Calculated properties

crystal	space group	case	theory	remark	result
CoPdNiSi₆	Imm2, orthorhombic	-	WC	-	density of states within about 0.2 eV of the Fermi energy 0.171 states/eV per atom
Sr₂SbNbO₆	P4/mmm, tetragonal	-	LDA	-	density of states within about 0.2 eV of the Fermi energy 0.189 states/eV per atom
infinite-layer CaFeO₂	P4/mmm, tetragonal	-	LDA	-	density of states within about 0.2 eV of the Fermi energy 0.435 states/eV per atom; average Fermi velocity 3.935 10⁵ m/s; spin polarisation in the vicinity of the Fermi level -54.64 %; largest local spin magnetic moment μ_spin 2.317 Bohr magnetons
ZrTiSi4	Amm2	at 12 GPa	PBE	-	density of states within about 0.2 eV of the Fermi energy 0.212 states/eV per atom
Co₂PBr	P-6m2, hexagonal	-	PBE	doubtful	density of states within about 0.2 eV of the Fermi energy 0.499 states/eV per atom
Ru₃NiSi₄	Pm, monoclinic	-3.6% equibiaxial strain in (100)	PBEsol	-	density of states within about 0.2 eV of the Fermi energy 0.366 states/eV per atom; E_strained − E_unstrained 40.05 meV atom⁻¹; mean in-plane normal stress in the tension-positive convention -14.17 GPa
Mn₄SnN₄	P-43m, cubic	constrained to the Cu₄SnN₄ lattice	PBE	doubtful	density of states within about 0.2 eV of the Fermi energy 0.573 states/eV per atom; spin polarisation in the vicinity of the Fermi level 49.39 %; largest local spin magnetic moment μ_spin 2.701 Bohr magnetons
HgSn₄S₅	I4/mmm, tetragonal	-	PBE	-	density of states within about 0.2 eV of the Fermi energy 0.225 states/eV per atom
HfNbO₄	R-3m, rhombohedral	-	PBE	-	density of states within about 0.2 eV of the Fermi energy 0.997 states/eV per atom
PdNi3Si4	Pm	+3% biaxial strain in the (001) plane, other dimensions held	PBE	-	density of states within about 0.2 eV of the Fermi energy 0.274 states/eV per atom
ordered Zr₀.₄Ti₀.₆N	C2/m, monoclinic	-	WC	-	density of states within about 0.2 eV of the Fermi energy 0.418 states/eV per atom
CdPbBi₂	P-4m2, tetragonal	at 2 GPa	PBE	-	density of states within about 0.2 eV of the Fermi energy 0.277 states/eV per atom; average Fermi velocity 5.021 10⁵ m/s
Ti₄C₃N	Pm-3m, cubic	-	r2SCAN	-	density of states within about 0.2 eV of the Fermi energy 0.201 states/eV per atom
Ba₂FeTaO₆	P4/mmm, tetragonal	-	PBE	not the ground state	density of states within about 0.2 eV of the Fermi energy 0.233 states/eV per atom; spin polarisation in the vicinity of the Fermi level -57.90 %; largest local spin magnetic moment μ_spin 3.576 Bohr magnetons
MnCrGe₂	Fm-3m, cubic	-	PBE	-	density of states within about 0.2 eV of the Fermi energy 0.445 states/eV per atom; average Fermi velocity 4.260 10⁵ m/s; spin polarisation in the vicinity of the Fermi level -37.93 %; largest local spin magnetic moment μ_spin 2.257 Bohr magnetons
TaWS₂Se₂	P3m1, trigonal	+3% equibiaxial strain in (0001)	LDA	-	density of states within about 0.2 eV of the Fermi energy 0.442 states/eV per atom